Relaxed structures from a DFT study of these cases:
- a 2-atom Sn cluster on monolayer MoTe2
- a single Sn adatom on monolayer MoTe2
- a 3-atom Sn cluster on monolayer MoTe2
- a 4-atom Sn cluster on monolayer MoTe2
- a 5-atom Sn cluster on monolayer MoTe2
- a 6-atom Sn cluster on monolayer MoTe2

They can include metastable forms and reference structures, such as a clean host or a free molecule. Learned potentials proposed many of the starting structures, and made any amorphous part.

A slab (Mo16SnTe32, net moment 2 μB), relaxed in r2SCAN+rVV10:
49
Lattice="14.1584 0 0 7.0792 12.2615 0 0 0 22.1" pbc="T T F"
Te 1.772 1.021 2.004
Te 5.309 1.021 2.003
Te 8.847 1.02 1.996
Te 12.39 1.019 1.997
Te 3.54 4.08 1.99
Te 7.077 4.079 1.989
Te 10.619 4.089 1.996
Te 14.16 4.08 1.988
Te 5.308 7.157 2.014
Te 8.848 7.154 1.991
Te 12.388 7.152 1.99
Te 15.929 7.155 2.016
Te 7.08 10.219 2.001
Te 10.62 10.216 2.008
Te 14.159 10.22 2.002
Te 17.699 10.221 1.989
Mo 0.001 -0.001 3.796
Mo 3.541 0.001 3.799
Mo 7.079 -0.001 3.797
Mo 5.31 3.066 3.794
Mo 8.847 3.062 3.788
Mo 12.391 3.063 3.788
Mo 15.926 3.068 3.794
Mo 3.541 6.103 3.794
Mo 7.104 6.108 3.783
Mo 10.618 6.139 3.789
Mo 14.13 6.108 3.785
Mo 8.844 9.192 3.799
Mo 12.395 9.189 3.799
Mo 15.944 9.231 3.799
Mo 19.453 9.231 3.8
Mo 17.696 12.259 3.789
Te 1.77 1.024 5.59
Te 5.311 1.024 5.592
Te 8.851 1.026 5.587
Te 12.385 1.024 5.585
Te 3.54 4.08 5.599
Te 7.088 4.077 5.593
Te 10.619 4.088 5.578
Te 14.149 4.078 5.594
Te 8.853 7.148 5.59
Te 12.383 7.147 5.593
Te 5.307 7.167 5.584
Te 15.93 7.168 5.578
Te 7.083 10.224 5.595
Te 10.619 10.214 5.591
Te 14.155 10.223 5.594
Te 17.698 10.235 5.611
Sn 17.686 7.107 7.973

A slab (Mo16SnTe32, net moment 2 μB), relaxed in r2SCAN+rVV10:
49
Lattice="14.1584 0 0 7.0792 12.2615 0 0 0 22.1" pbc="T T F"
Te 1.771 1.021 2.013
Te 5.3 1.03 1.985
Te 8.861 1.029 1.985
Te 12.388 1.021 2.011
Te 3.539 4.087 1.999
Te 7.079 4.085 2.004
Te 10.621 4.087 2.001
Te 14.159 4.091 2.013
Te 12.386 7.143 1.986
Te 15.929 7.142 1.987
Te 5.306 7.154 2.006
Te 8.852 7.154 2.006
Te 7.079 10.219 2.002
Te 10.606 10.221 1.988
Te 14.158 10.215 2.026
Te 17.71 10.222 1.987
Mo 7.079 0.053 3.778
Mo 1.777 3.069 3.801
Mo 5.302 3.061 3.794
Mo 8.855 3.061 3.794
Mo 12.383 3.067 3.8
Mo 7.08 6.13 3.794
Mo 10.629 6.128 3.796
Mo 14.156 6.149 3.797
Mo 17.688 6.127 3.795
Mo 8.849 9.204 3.797
Mo 12.341 9.169 3.784
Mo 15.975 9.169 3.783
Mo 19.467 9.204 3.796
Mo 7.079 12.256 3.801
Mo 10.632 12.253 3.797
Mo 17.687 12.254 3.797
Te 14.158 10.219 5.5
Te 1.776 1.02 5.589
Te 5.313 1.024 5.599
Te 8.847 1.024 5.598
Te 12.383 1.019 5.59
Te 3.543 4.089 5.596
Te 7.079 4.086 5.584
Te 10.616 4.087 5.595
Te 14.159 4.094 5.587
Te 5.308 7.152 5.586
Te 8.849 7.153 5.588
Te 12.384 7.152 5.601
Te 15.931 7.153 5.601
Te 7.079 10.216 5.596
Te 10.615 10.215 5.601
Te 17.701 10.216 5.601
Sn 14.167 10.323 8.33

A slab (Mo16SnTe32, net moment 2 μB), relaxed in PBEsol:
49
Lattice="13.9651 0 0 6.9826 12.0942 0 0 0 21.7983" pbc="T T F"
Te 5.224 1.019 1.919
Te 8.741 1.019 1.92
Te 3.491 4.031 1.943
Te 6.983 4.028 1.945
Te 10.474 4.031 1.943
Te 12.216 7.04 1.922
Te 15.714 7.04 1.921
Te 5.234 7.057 1.946
Te 8.732 7.057 1.946
Te 6.983 10.079 1.942
Te 10.459 10.084 1.921
Te 17.472 10.084 1.921
Te 1.748 1.006 1.954
Te 12.217 1.006 1.954
Te 13.965 4.033 1.953
Te 13.965 10.077 1.968
Mo 6.983 0.068 3.721
Mo 5.232 3.016 3.744
Mo 8.733 3.016 3.744
Mo 6.982 6.047 3.743
Mo 10.482 6.045 3.745
Mo 17.448 6.046 3.745
Mo 13.966 6.064 3.747
Mo 12.16 9.039 3.726
Mo 15.771 9.039 3.726
Mo 8.732 9.079 3.744
Mo 19.198 9.079 3.744
Mo 10.491 12.084 3.748
Mo 17.439 12.085 3.748
Mo 1.752 3.027 3.751
Mo 12.213 3.027 3.751
Mo 6.983 12.087 3.751
Te 13.966 10.081 5.425
Te 1.752 1.005 5.548
Te 12.213 1.004 5.548
Te 6.983 4.031 5.544
Te 13.966 4.038 5.548
Te 5.236 7.055 5.544
Te 8.729 7.055 5.543
Te 5.243 1.008 5.563
Te 8.722 1.007 5.564
Te 3.496 4.032 5.552
Te 10.469 4.032 5.553
Te 12.216 7.057 5.562
Te 15.715 7.057 5.562
Te 6.982 10.075 5.553
Te 10.473 10.075 5.564
Te 17.457 10.075 5.564
Sn 13.997 10.351 8.215

A slab (Mo16SnTe32, net moment 2 μB), relaxed in rev-vdW-DF2:
49
Lattice="14.1524 0 0 7.0762 12.2564 0 0 0 22.0907" pbc="T T F"
Te 1.771 1.02 1.996
Te 5.297 1.03 1.967
Te 8.856 1.03 1.967
Te 12.382 1.02 1.995
Te 3.537 4.085 1.983
Te 7.076 4.083 1.988
Te 10.615 4.085 1.984
Te 14.152 4.087 1.996
Te 12.38 7.137 1.968
Te 15.924 7.137 1.968
Te 5.305 7.151 1.989
Te 8.848 7.151 1.989
Te 7.076 10.215 1.984
Te 10.602 10.218 1.968
Te 14.152 10.213 2.013
Te 17.703 10.218 1.968
Mo 7.076 0.06 3.778
Mo 1.776 3.067 3.8
Mo 5.301 3.06 3.793
Mo 8.852 3.059 3.793
Mo 12.377 3.067 3.8
Mo 7.076 6.128 3.793
Mo 10.623 6.125 3.794
Mo 14.152 6.145 3.796
Mo 17.683 6.124 3.794
Mo 8.846 9.201 3.794
Mo 12.332 9.163 3.78
Mo 15.973 9.163 3.78
Mo 19.459 9.201 3.794
Mo 10.629 12.248 3.796
Mo 17.677 12.248 3.796
Mo 7.076 12.25 3.8
Te 14.153 10.216 5.505
Te 1.775 1.018 5.604
Te 5.31 1.025 5.615
Te 8.843 1.025 5.615
Te 12.378 1.018 5.604
Te 3.541 4.087 5.609
Te 7.076 4.085 5.6
Te 10.611 4.087 5.609
Te 14.152 4.091 5.603
Te 5.307 7.149 5.599
Te 8.846 7.15 5.599
Te 12.379 7.148 5.616
Te 15.926 7.148 5.615
Te 7.076 10.211 5.609
Te 10.611 10.211 5.616
Te 17.694 10.211 5.616
Sn 14.16 10.305 8.353

A slab (Mo16Sn2Te32), relaxed in r2SCAN+rVV10:
50
Lattice="14.1584 0 0 7.0792 12.2615 0 0 0 22.1" pbc="T T F"
Te 1.765 1.022 2.008
Te 5.31 1.024 2.01
Te 8.852 1.025 2.008
Te 12.383 1.024 2.01
Te 3.536 4.065 1.978
Te 7.082 4.075 1.988
Te 10.614 4.091 2.014
Te 14.153 4.094 2.012
Te 5.326 7.146 2.009
Te 12.39 7.149 2.01
Te 8.863 7.157 1.991
Te 15.909 7.151 1.991
Te 7.095 10.229 1.983
Te 10.618 10.217 2.011
Te 14.151 10.223 1.995
Te 17.691 10.238 1.982
Mo 3.537 0.001 3.799
Mo 10.614 0.003 3.805
Mo 1.772 3.071 3.797
Mo 5.307 3.078 3.796
Mo 8.836 3.065 3.802
Mo 12.386 3.067 3.804
Mo 7.127 6.102 3.788
Mo 10.615 6.14 3.803
Mo 14.151 6.133 3.812
Mo 17.675 6.1 3.759
Mo 8.839 9.191 3.8
Mo 12.394 9.192 3.801
Mo 15.929 9.204 3.773
Mo 19.468 9.234 3.762
Mo 14.163 12.259 3.799
Mo 21.231 12.256 3.798
Te 5.311 7.149 5.506
Te 1.766 1.023 5.59
Te 5.31 1.026 5.59
Te 8.844 1.026 5.6
Te 12.389 1.025 5.599
Te 3.54 4.095 5.598
Te 7.075 4.086 5.605
Te 10.613 4.088 5.596
Te 14.157 4.081 5.599
Te 8.849 7.155 5.606
Te 12.38 7.157 5.604
Te 15.966 7.16 5.566
Te 7.068 10.212 5.599
Te 10.617 10.217 5.591
Te 14.169 10.214 5.589
Te 17.707 10.188 5.58
Sn 17.079 8.424 8.22
Sn 5.424 7.152 8.315

A slab (Mo16Sn2Te32), relaxed in r2SCAN+rVV10:
50
Lattice="14.1584 0 0 7.0792 12.2615 0 0 0 22.1" pbc="T T F"
Te 1.77 1.006 2.011
Te 5.33 1.01 1.964
Te 8.855 1.021 2.003
Te 12.389 1.019 2.002
Te 3.553 4.095 2.012
Te 7.083 4.089 2.005
Te 10.613 4.089 2.004
Te 14.124 4.107 1.951
Te 5.316 7.16 2.002
Te 8.843 7.155 2.02
Te 12.384 7.157 2.003
Te 15.93 7.155 2.001
Te 7.077 10.21 2.002
Te 10.619 10.213 2.004
Te 14.161 10.214 2.004
Te 17.705 10.214 2.015
Mo 15.867 3.1 3.747
Mo 3.599 0.006 3.784
Mo 7.074 0.004 3.789
Mo 10.622 0.004 3.799
Mo 5.334 3.011 3.786
Mo 8.849 3.064 3.799
Mo 12.398 3.074 3.788
Mo 7.063 6.131 3.809
Mo 10.621 6.129 3.8
Mo 14.156 6.119 3.788
Mo 17.709 6.166 3.801
Mo 5.322 9.189 3.811
Mo 8.842 9.209 3.808
Mo 12.389 9.196 3.799
Mo 15.927 9.192 3.8
Mo 21.215 12.235 3.802
Te 1.778 1.061 5.513
Te 3.509 4.061 5.51
Te 5.323 1.013 5.619
Te 8.848 1.019 5.592
Te 12.385 1.029 5.596
Te 7.072 4.074 5.595
Te 10.622 4.084 5.591
Te 14.152 4.092 5.594
Te 5.311 7.154 5.617
Te 8.849 7.152 5.595
Te 12.394 7.152 5.591
Te 15.92 7.153 5.596
Te 7.079 10.216 5.616
Te 10.627 10.23 5.594
Te 14.16 10.221 5.591
Te 17.697 10.219 5.593
Sn 3.575 3.639 8.346
Sn 2.142 1.234 8.355

A slab (Mo16Sn2Te32), relaxed in PBEsol:
50
Lattice="13.9651 0 0 6.9826 12.0942 0 0 0 21.7983" pbc="T T F"
Te 5.257 0.998 1.898
Te 8.733 1.007 1.943
Te 12.221 1.007 1.94
Te 6.986 4.035 1.942
Te 10.468 4.033 1.944
Te 13.932 4.051 1.887
Te 5.244 7.062 1.939
Te 12.216 7.06 1.944
Te 15.712 7.054 1.94
Te 6.98 10.07 1.939
Te 10.473 10.073 1.943
Te 13.968 10.075 1.943
Te 1.746 0.992 1.954
Te 3.507 4.037 1.954
Te 8.723 7.058 1.96
Te 17.464 10.073 1.953
Mo 3.555 0.007 3.733
Mo 6.973 0.005 3.736
Mo 10.478 0.003 3.746
Mo 5.264 2.965 3.735
Mo 8.726 3.023 3.747
Mo 12.232 3.033 3.737
Mo 15.648 3.06 3.697
Mo 10.477 6.045 3.749
Mo 13.963 6.032 3.737
Mo 17.469 6.082 3.749
Mo 12.22 9.073 3.748
Mo 15.71 9.065 3.747
Mo 6.967 6.047 3.757
Mo 5.249 9.063 3.758
Mo 8.72 9.084 3.757
Mo 20.922 12.066 3.75
Te 1.753 1.045 5.466
Te 8.726 1.004 5.546
Te 3.463 4.007 5.466
Te 10.477 4.027 5.548
Te 12.225 7.054 5.548
Te 13.967 10.083 5.547
Te 17.456 10.079 5.55
Te 5.247 1.001 5.585
Te 12.216 1.016 5.553
Te 6.976 4.019 5.554
Te 13.959 4.035 5.558
Te 5.239 7.056 5.574
Te 8.729 7.054 5.552
Te 15.703 7.053 5.552
Te 6.982 10.075 5.575
Te 10.48 10.093 5.553
Sn 2.178 1.151 8.292
Sn 3.564 3.589 8.294

A slab (Mo16Sn2Te32), relaxed in rev-vdW-DF2:
50
Lattice="14.1524 0 0 7.0762 12.2564 0 0 0 22.0907" pbc="T T F"
Te 5.328 1.01 1.942
Te 14.121 4.104 1.935
Te 1.769 1.007 1.998
Te 8.849 1.021 1.988
Te 12.383 1.02 1.984
Te 3.552 4.091 1.998
Te 7.081 4.088 1.985
Te 10.61 4.087 1.988
Te 5.314 7.157 1.982
Te 8.841 7.152 2.003
Te 12.38 7.153 1.988
Te 15.921 7.151 1.984
Te 7.073 10.205 1.982
Te 10.615 10.207 1.985
Te 14.155 10.21 1.988
Te 17.697 10.21 1.998
Mo 3.602 0.006 3.781
Mo 7.067 0.004 3.788
Mo 10.617 0.004 3.798
Mo 5.335 3.006 3.783
Mo 8.845 3.064 3.797
Mo 12.395 3.073 3.789
Mo 15.859 3.1 3.751
Mo 7.061 6.128 3.805
Mo 10.618 6.126 3.8
Mo 14.151 6.114 3.789
Mo 17.702 6.165 3.798
Mo 5.319 9.185 3.808
Mo 8.837 9.206 3.805
Mo 12.384 9.193 3.798
Mo 15.92 9.188 3.798
Mo 21.202 12.228 3.799
Te 1.776 1.056 5.523
Te 3.511 4.063 5.524
Te 5.318 1.014 5.636
Te 8.843 1.019 5.605
Te 12.379 1.028 5.611
Te 7.07 4.074 5.608
Te 10.618 4.082 5.606
Te 14.145 4.09 5.615
Te 8.845 7.149 5.608
Te 12.388 7.149 5.606
Te 15.915 7.149 5.61
Te 5.309 7.151 5.629
Te 7.076 10.211 5.629
Te 10.621 10.226 5.607
Te 14.153 10.217 5.606
Te 17.69 10.214 5.607
Sn 2.095 1.232 8.407
Sn 3.487 3.707 8.409

A slab (Mo16Sn3Te32), relaxed in r2SCAN+rVV10:
51
Lattice="14.1584 0 0 7.0792 12.2615 0 0 0 22.1" pbc="T T F"
Te 1.786 1.013 1.985
Te 5.31 1.024 2.021
Te 8.833 1.013 1.985
Te 12.389 0.981 1.981
Te 3.554 4.092 2.003
Te 7.065 4.092 2.003
Te 10.584 4.108 1.981
Te 14.193 4.107 1.981
Te 5.309 7.153 2.029
Te 8.838 7.163 2.003
Te 12.388 7.171 1.985
Te 15.939 7.162 2.003
Te 7.082 10.203 2.003
Te 10.617 10.217 2.021
Te 14.16 10.217 2.021
Te 17.695 10.204 2.003
Mo 12.388 3.065 3.708
Mo 3.532 0.005 3.807
Mo 7.088 0.005 3.807
Mo 1.794 3.045 3.788
Mo 8.825 3.045 3.788
Mo 5.309 3.073 3.811
Mo 7.091 6.124 3.811
Mo 17.686 6.124 3.811
Mo 10.624 6.162 3.788
Mo 14.152 6.162 3.788
Mo 8.843 9.193 3.811
Mo 12.389 9.187 3.807
Mo 15.935 9.192 3.811
Mo 19.468 9.21 3.811
Mo 7.109 12.251 3.788
Mo 17.668 12.251 3.788
Te 12.389 1.056 5.505
Te 10.648 4.07 5.505
Te 14.129 4.07 5.505
Te 1.765 1.025 5.61
Te 5.31 1.022 5.602
Te 8.854 1.025 5.61
Te 3.534 4.08 5.607
Te 7.085 4.081 5.607
Te 12.388 7.147 5.61
Te 5.309 7.153 5.596
Te 8.857 7.151 5.607
Te 15.919 7.151 5.607
Te 7.082 10.226 5.607
Te 10.619 10.218 5.602
Te 14.159 10.218 5.602
Te 17.695 10.226 5.607
Sn 12.388 1.331 8.367
Sn 10.887 3.932 8.367
Sn 13.89 3.931 8.367

A slab (Mo16Sn3Te32), relaxed in r2SCAN+rVV10:
51
Lattice="14.1584 0 0 7.0792 12.2615 0 0 0 22.1" pbc="T T F"
Te 1.775 1.018 2.007
Te 5.308 1.021 2.002
Te 8.851 1.022 2.005
Te 12.404 1.013 2.017
Te 3.545 4.085 1.983
Te 7.084 4.085 2.001
Te 10.62 4.086 2.005
Te 14.15 4.089 1.983
Te 5.314 7.149 1.983
Te 8.849 7.154 2.002
Te 12.381 7.155 1.993
Te 15.926 7.154 1.981
Te 7.085 10.216 2.006
Te 10.611 10.223 2.049
Te 14.152 10.223 1.993
Te 17.693 10.224 1.983
Mo 3.543 0.032 3.82
Mo 7.075 0.004 3.796
Mo 5.31 3.065 3.792
Mo 8.851 3.065 3.798
Mo 12.396 3.069 3.796
Mo 15.925 3.082 3.773
Mo 3.542 6.13 3.775
Mo 7.08 6.131 3.792
Mo 10.614 6.132 3.797
Mo 14.158 6.132 3.777
Mo 8.822 9.177 3.819
Mo 12.409 9.184 3.797
Mo 15.928 9.196 3.777
Mo 19.451 9.191 3.773
Mo 7.1 12.25 3.818
Mo 17.699 12.253 3.796
Te 5.323 1.039 5.607
Te 8.853 1.019 5.591
Te 12.393 1.019 5.595
Te 1.778 1.06 5.593
Te 3.537 4.097 5.576
Te 7.077 4.089 5.588
Te 10.623 4.086 5.591
Te 14.164 4.098 5.581
Te 8.841 7.132 5.606
Te 12.396 7.148 5.582
Te 5.3 7.15 5.576
Te 15.932 7.151 5.571
Te 7.05 10.192 5.593
Te 10.609 10.223 5.614
Te 14.167 10.214 5.581
Te 17.691 10.208 5.581
Sn 11.837 9.524 8.344
Sn 9.097 11.101 8.291
Sn 10.417 10.333 10.553

A slab (Mo16Sn3Te32), relaxed in r2SCAN+rVV10:
51
Lattice="14.1584 0 0 7.0792 12.2615 0 0 0 22.1" pbc="T T F"
Te 1.769 1.029 2.006
Te 5.311 1.028 1.984
Te 8.849 1.028 1.984
Te 12.389 1.028 2.007
Te 3.538 4.086 2.003
Te 7.079 4.093 2.001
Te 10.621 4.086 2.003
Te 12.386 7.145 1.992
Te 15.93 7.145 1.992
Te 5.31 7.153 2.005
Te 8.848 7.153 2.005
Te 7.079 10.235 2.016
Te 10.616 10.21 1.982
Te 14.158 10.216 1.982
Te 17.701 10.211 1.983
Te 14.159 4.077 2.05
Mo 7.08 0.003 3.775
Mo 14.159 0.023 3.816
Mo 1.799 3.051 3.821
Mo 5.31 3.067 3.792
Mo 8.849 3.066 3.792
Mo 12.359 3.052 3.821
Mo 3.54 6.126 3.796
Mo 7.079 6.132 3.799
Mo 10.618 6.125 3.796
Mo 14.159 6.156 3.795
Mo 8.856 9.201 3.795
Mo 12.389 9.197 3.777
Mo 15.928 9.196 3.777
Mo 19.461 9.201 3.796
Mo 10.631 12.25 3.772
Mo 17.686 12.25 3.774
Te 1.806 1.008 5.593
Te 5.316 1.014 5.576
Te 8.842 1.015 5.577
Te 12.354 1.009 5.594
Te 3.562 4.091 5.607
Te 7.08 4.084 5.589
Te 10.596 4.09 5.607
Te 14.159 4.079 5.615
Te 5.308 7.157 5.591
Te 8.85 7.157 5.591
Te 12.388 7.162 5.58
Te 15.928 7.162 5.582
Te 7.079 10.223 5.594
Te 10.63 10.217 5.581
Te 14.158 10.222 5.571
Te 17.686 10.216 5.582
Sn 14.156 2.347 8.292
Sn 14.152 5.505 8.349
Sn 14.096 3.872 10.558

A slab (Mo16Sn3Te32), relaxed in PBEsol:
51
Lattice="13.9651 0 0 6.9826 12.0942 0 0 0 21.7983" pbc="T T F"
Te 1.761 0.999 1.921
Te 8.713 0.999 1.921
Te 12.22 0.965 1.923
Te 3.506 4.035 1.94
Te 6.968 4.035 1.94
Te 10.436 4.053 1.923
Te 14.003 4.053 1.923
Te 8.718 7.065 1.94
Te 12.22 7.073 1.921
Te 15.721 7.065 1.94
Te 6.986 10.064 1.94
Te 17.453 10.064 1.94
Te 5.237 1.009 1.962
Te 5.237 7.055 1.969
Te 10.473 10.078 1.962
Te 13.966 10.078 1.962
Mo 1.772 3 3.736
Mo 8.702 3 3.736
Mo 12.22 3.023 3.657
Mo 10.481 6.082 3.736
Mo 13.958 6.082 3.736
Mo 7.016 12.083 3.736
Mo 17.423 12.083 3.736
Mo 3.479 0.007 3.756
Mo 6.995 0.007 3.757
Mo 5.237 3.032 3.758
Mo 6.997 6.039 3.757
Mo 17.442 6.039 3.757
Mo 8.721 9.066 3.758
Mo 12.22 9.057 3.756
Mo 15.718 9.066 3.758
Mo 19.202 9.088 3.757
Te 12.22 1.041 5.459
Te 10.502 4.015 5.459
Te 13.937 4.015 5.459
Te 5.237 7.055 5.549
Te 1.737 1.013 5.573
Te 5.237 1.008 5.557
Te 8.737 1.013 5.573
Te 3.486 4.025 5.565
Te 6.988 4.025 5.565
Te 12.22 7.045 5.573
Te 8.737 7.053 5.565
Te 15.702 7.053 5.565
Te 6.986 10.087 5.565
Te 10.473 10.078 5.557
Te 13.966 10.078 5.557
Te 17.454 10.087 5.565
Sn 12.22 1.295 8.309
Sn 10.722 3.89 8.308
Sn 13.719 3.89 8.308

A slab (Mo16Sn3Te32), relaxed in rev-vdW-DF2:
51
Lattice="14.1524 0 0 7.0762 12.2564 0 0 0 22.0907" pbc="T T F"
Te 1.785 1.012 1.965
Te 5.307 1.023 2.005
Te 8.83 1.012 1.965
Te 12.383 0.983 1.967
Te 3.552 4.09 1.984
Te 7.062 4.09 1.985
Te 10.581 4.105 1.967
Te 14.186 4.105 1.967
Te 5.307 7.15 2.013
Te 8.835 7.16 1.984
Te 12.383 7.168 1.965
Te 15.932 7.16 1.985
Te 7.08 10.2 1.984
Te 10.613 10.213 2.005
Te 14.154 10.213 2.005
Te 17.687 10.2 1.985
Mo 12.383 3.064 3.713
Mo 3.528 0.006 3.806
Mo 7.087 0.006 3.806
Mo 1.796 3.041 3.786
Mo 8.819 3.041 3.786
Mo 5.307 3.073 3.809
Mo 7.09 6.12 3.808
Mo 17.676 6.12 3.808
Mo 10.621 6.163 3.786
Mo 14.145 6.163 3.786
Mo 8.838 9.188 3.809
Mo 12.383 9.18 3.806
Mo 15.929 9.188 3.809
Mo 19.46 9.209 3.808
Mo 7.11 12.245 3.786
Mo 17.657 12.245 3.786
Te 12.384 1.052 5.519
Te 10.64 4.071 5.519
Te 14.127 4.071 5.519
Te 1.763 1.025 5.627
Te 5.307 1.022 5.615
Te 8.852 1.025 5.627
Te 3.532 4.079 5.621
Te 7.082 4.079 5.621
Te 5.307 7.15 5.607
Te 8.854 7.148 5.621
Te 12.383 7.142 5.627
Te 15.913 7.148 5.621
Te 7.079 10.222 5.621
Te 10.614 10.213 5.615
Te 14.153 10.213 5.615
Te 17.688 10.222 5.621
Sn 12.384 1.309 8.416
Sn 10.863 3.944 8.416
Sn 13.905 3.943 8.415

A slab (Mo16Sn3Te32), relaxed in PBEsol:
51
Lattice="13.9651 0 0 6.9826 12.0942 0 0 0 21.7983" pbc="T T F"
Te 1.747 1.004 1.945
Te 5.237 1.007 1.938
Te 8.73 1.007 1.945
Te 3.495 4.028 1.922
Te 6.987 4.029 1.937
Te 10.475 4.031 1.945
Te 13.958 4.034 1.925
Te 5.242 7.054 1.922
Te 8.73 7.055 1.938
Te 12.213 7.056 1.929
Te 15.707 7.057 1.923
Te 6.987 10.079 1.944
Te 13.962 10.084 1.93
Te 17.45 10.083 1.925
Te 12.237 0.998 1.96
Te 10.465 10.084 1.987
Mo 6.978 0.001 3.745
Mo 5.237 3.023 3.738
Mo 8.729 3.023 3.745
Mo 12.227 3.028 3.745
Mo 15.707 3.038 3.723
Mo 3.494 6.046 3.722
Mo 6.983 6.047 3.737
Mo 13.965 6.05 3.727
Mo 10.471 6.051 3.745
Mo 12.245 9.056 3.741
Mo 15.708 9.07 3.728
Mo 19.188 9.067 3.723
Mo 17.456 12.085 3.745
Mo 3.494 0.038 3.764
Mo 8.697 9.05 3.764
Mo 7.007 12.08 3.771
Te 8.731 1.006 5.548
Te 3.49 4.041 5.533
Te 6.979 4.034 5.543
Te 10.477 4.03 5.547
Te 13.971 4.043 5.54
Te 5.228 7.051 5.533
Te 12.226 7.055 5.545
Te 15.717 7.051 5.53
Te 13.968 10.073 5.546
Te 17.45 10.068 5.54
Te 1.757 1.043 5.559
Te 5.251 1.027 5.562
Te 12.223 1.006 5.552
Te 8.719 7.034 5.562
Te 6.958 10.052 5.56
Te 10.467 10.082 5.551
Sn 11.715 9.37 8.232
Sn 8.974 10.957 8.189
Sn 10.307 10.192 10.454

A slab (Mo16Sn3Te32), relaxed in rev-vdW-DF2:
51
Lattice="14.1524 0 0 7.0762 12.2564 0 0 0 22.0907" pbc="T T F"
Te 1.772 1.017 1.987
Te 5.306 1.021 1.983
Te 8.848 1.021 1.988
Te 12.398 1.013 2.001
Te 3.544 4.084 1.968
Te 7.08 4.083 1.984
Te 10.616 4.083 1.988
Te 14.145 4.088 1.968
Te 5.312 7.146 1.968
Te 8.845 7.15 1.983
Te 12.376 7.151 1.975
Te 15.92 7.151 1.967
Te 7.081 10.213 1.987
Te 10.608 10.218 2.03
Te 14.148 10.219 1.975
Te 17.685 10.219 1.968
Mo 3.541 0.035 3.815
Mo 7.072 0.004 3.794
Mo 5.307 3.064 3.79
Mo 8.846 3.064 3.796
Mo 12.391 3.068 3.795
Mo 15.918 3.08 3.772
Mo 3.54 6.127 3.776
Mo 7.077 6.128 3.79
Mo 10.609 6.13 3.794
Mo 14.153 6.129 3.777
Mo 8.817 9.173 3.814
Mo 12.407 9.179 3.794
Mo 15.921 9.192 3.777
Mo 19.444 9.188 3.773
Mo 7.097 12.244 3.816
Mo 17.691 12.248 3.795
Te 5.32 1.039 5.619
Te 8.848 1.019 5.605
Te 12.387 1.019 5.608
Te 1.778 1.058 5.608
Te 3.535 4.094 5.591
Te 7.074 4.087 5.602
Te 10.618 4.084 5.605
Te 14.158 4.096 5.597
Te 5.298 7.147 5.592
Te 8.837 7.13 5.619
Te 12.389 7.143 5.597
Te 15.925 7.148 5.588
Te 7.05 10.188 5.608
Te 10.607 10.217 5.616
Te 14.16 10.211 5.597
Te 17.684 10.204 5.597
Sn 9.081 11.088 8.343
Sn 11.868 9.47 8.383
Sn 10.443 10.31 10.618

A slab (Mo16Sn4Te32), relaxed in r2SCAN+rVV10:
52
Lattice="14.1584 0 0 7.0792 12.2615 0 0 0 22.1" pbc="T T F"
Te 1.766 1.021 2.014
Te 5.306 1.02 1.998
Te 8.855 1.018 1.999
Te 12.38 1.017 2.021
Te 3.535 4.085 2.012
Te 7.073 4.09 1.984
Te 10.629 4.096 1.986
Te 14.155 4.084 2.014
Te 5.309 7.146 1.984
Te 8.854 7.155 1.998
Te 12.392 7.152 1.999
Te 15.925 7.15 1.998
Te 7.092 10.222 1.986
Te 10.62 10.221 1.999
Te 14.158 10.218 2.004
Te 17.698 10.225 1.999
Mo 7.071 0.005 3.794
Mo 5.317 3.059 3.795
Mo 8.856 3.093 3.769
Mo 12.374 3.075 3.802
Mo 15.922 3.062 3.808
Mo 7.075 6.128 3.781
Mo 10.624 6.13 3.793
Mo 14.158 6.135 3.801
Mo 17.697 6.141 3.795
Mo 5.336 9.188 3.769
Mo 8.851 9.201 3.793
Mo 12.378 9.19 3.792
Mo 15.928 9.186 3.794
Mo 7.08 12.244 3.803
Mo 10.622 12.259 3.801
Mo 17.692 12.258 3.817
Te 8.834 1.051 5.549
Te 17.715 10.19 5.549
Te 1.77 1.016 5.599
Te 5.305 1.027 5.605
Te 12.389 1.022 5.603
Te 3.546 4.091 5.589
Te 7.083 4.098 5.587
Te 10.608 4.098 5.598
Te 14.153 4.09 5.599
Te 15.93 7.146 5.605
Te 5.32 7.15 5.587
Te 8.847 7.151 5.579
Te 12.383 7.155 5.595
Te 7.084 10.203 5.598
Te 10.618 10.212 5.595
Te 14.16 10.219 5.583
Sn 9.049 0.824 8.79
Sn 17.621 10.481 8.791
Sn 11.896 0.726 8.902
Sn 14.769 10.576 8.914

A slab (Mo16Sn4Te32), relaxed in r2SCAN+rVV10:
52
Lattice="14.1584 0 0 7.0792 12.2615 0 0 0 22.1" pbc="T T F"
Te 1.767 1.017 1.988
Te 5.312 1.018 1.989
Te 8.849 1.028 2.004
Te 12.389 1.028 2.002
Te 3.54 4.085 1.985
Te 7.08 4.081 1.983
Te 10.62 4.101 2.023
Te 14.159 4.08 1.985
Te 8.859 7.148 2.039
Te 12.38 7.148 2.039
Te 5.308 7.155 1.983
Te 15.929 7.155 1.983
Te 7.085 10.218 2
Te 10.619 10.217 2.001
Te 14.151 10.217 2.001
Te 17.698 10.221 2.01
Mo 0.001 0.001 3.79
Mo 3.537 0.007 3.783
Mo 7.077 -0.001 3.793
Mo 10.62 0.009 3.799
Mo 1.771 3.059 3.778
Mo 5.311 3.063 3.778
Mo 8.834 3.073 3.797
Mo 12.402 3.069 3.797
Mo 7.047 6.108 3.783
Mo 10.619 6.113 3.85
Mo 14.19 6.108 3.783
Mo 17.697 6.135 3.776
Mo 5.319 9.19 3.793
Mo 8.851 9.223 3.805
Mo 12.385 9.222 3.807
Mo 15.918 9.19 3.792
Te 1.773 1.027 5.581
Te 5.304 1.028 5.579
Te 8.843 1.022 5.591
Te 12.396 1.02 5.593
Te 3.54 4.085 5.569
Te 7.059 4.079 5.596
Te 10.621 4.056 5.606
Te 14.18 4.075 5.594
Te 5.295 7.146 5.585
Te 15.942 7.146 5.586
Te 8.801 7.154 5.564
Te 12.437 7.153 5.567
Te 7.069 10.232 5.6
Te 10.617 10.249 5.605
Te 14.167 10.229 5.6
Te 17.697 10.215 5.581
Sn 8.213 6.449 8.577
Sn 13.023 6.447 8.578
Sn 10.618 7.937 8.838
Sn 10.617 4.948 8.954
